r2SCAN+rVV10 predicts that polar orthorhombic (Pca21) ZrO2 with La on 12.5% of the cation sites and Mo on 6.25% of the cation sites (stress-free, one quasi-random Zr26La4Mo2O64 cell) has a mean Bader charge of La of 2.16 e, a mean Bader charge of Zr of 2.68 e, a mean Bader charge of Mo of 2.83 e and a mean Bader charge of O of -1.31 e.
r2SCAN+rVV10 predicts that polar orthorhombic ZrO₂ (space group Pca2_1) with 9.38% of the cations replaced by La and 9.38% by V (stress-free, one quasi-random Zr26La3V3O64 cell) (remark: the polar phase is strongly distorted) has a mean Bader charge of La of 2.15 e, a mean Bader charge of Zr of 2.68 e, a mean Bader charge of V of 2.34 e and a mean Bader charge of O of -1.30 e.
r2SCAN+rVV10 predicts that (La, H)-codoped Hf₀.₅Zr₀.₅O₂ in the antipolar Pbca structure (6.25% cation and 3.12% anion substitution, respectively) (stress-free, one quasi-random Hf15Zr15La2O62H2 cell) has a mean Bader charge of La of 2.12 e, a mean Bader charge of Hf of 2.72 e, a mean Bader charge of Zr of 2.68 e, a mean Bader charge of O of -1.35 e and a mean Bader charge of H of -0.63 e.